| Crystal | Space group | Functional | Plasma frequency ω<sub>p</sub> of the free electrons [eV] |
|---|---|---|---|
| antiperovskite Nd3PbN | Pm-3m | r2SCAN, from the optical spectrum | 4.10 |
| Ti<sub>3</sub>C<sub>2</sub>Sb | No. 194 | r2SCAN, from the optical spectrum | 4.62 |
| AuCu3-type MgPd<sub>3</sub> | - | r2SCAN, from the optical spectrum | 6.10 |
| Rh<sub>3</sub>Al<sub>4</sub> | No. 166 | r2SCAN+D4, from the optical spectrum | 5.48 |